At the r²SCAN level, a neutral O vacancy (site 3 of 3) in NiSiO3 (C2/c) (40-atom cell, from the pure elements) shows an energy of formation of 5.7 eV.

At the PBEsol level, neutral antisite indium on the antimony sublattice (next to 1 Al and 3 Ga) in In₂Ga₄AlSb₇ (Imm2) (28-atom cell, chemical potentials of the pure elements) shows an energy of formation of 1.4 eV.

According to PBEsol, neutral antisite ruthenium on the titanium sublattice in Ba₂TiRuO₆ (P4/mmm) (40-atom cell, chemical potentials of the pure elements) (remark: doubtful) has an energy of formation of 6.9 eV.

At the BEEF-vdW level, a neutral Fe vacancy in FeCo2Pt (P4/mmm) (32-atom cell, from the pure elements) (remark: doubtful: it includes the strain energy of another functional's geometry) shows an energy of formation of 1.9 eV.

According to r2SCAN+rVV10, a neutral tellurium vacancy (site 4 of 4) in Pb₈Se₃Te₅ (P-4m2) (32-atom cell, chemical potentials of the pure elements) has an energy of formation of 2.3 eV.

According to PET-OMat-S (machine-learned potential), a neutral Au-on-Sc antisite in ScPtAu (I4mm) (27-atom cell, from the pure elements) has an energy of formation of 2.8 eV.

At the r²SCAN level, a neutral boron vacancy in B₄PAsSb₂ (I-42m) (32-atom cell, chemical potentials of the pure elements) (remark: doubtful) shows an energy of formation of 1.5 eV.

According to PBEsol, a neutral interstitial oxygen atom in Hf₄CuSi (P4/mcc) (24-atom cell, chemical potentials of the pure elements) has an energy of formation of -4.2 eV.

At the r²SCAN level, a neutral barium vacancy (8-fold site) in Ba₂Bi (I4/mmm) (supercell size: 30 atoms, chemical potential limit: Bi-rich) shows an energy of formation of -1.2 eV.

At the PBEsol level, neutral antisite germanium on the tin sublattice (site 1 of 4) in Sn₂Ge₃ (Cm) (supercell size: 30 atoms, chemical potential limit: Sn-rich) shows an energy of formation of 0.0 eV.

At the r²SCAN level, a neutral interstitial copper atom in In₃As₂Sb (P-3m1) (24-atom cell, chemical potentials of the pure elements) (remark: doubtful: it includes the strain energy of another functional's geometry) shows an energy of formation of 0.2 eV.

According to PET-OMat-S (machine-learned potential), a neutral bromine vacancy in a sheet of Ac₂SiBr₂ (35-atom cell, chemical potentials of the pure elements) has an energy of formation of 3.2 eV.